Simulation summary

With r2SCANh, we obtain for Ba2ZnO3 in C2/c a calculated band gap of 4.3 eV.